{"formula": "CO2 precursor or reactant on a fluorinated monoclinic HfO2(-111) surface with 18.3 fluorine atoms per nm²", "case": "0.76 intact molecules per nm²", "xc": "r²SCAN+rVV10", "remark": "the surface is metastable, as it has a lower form", "shortest bond from adsorbate O to surface Hf [Å]": 2.63, "largest change in C-O bond length on adsorption [Å]": 0.010}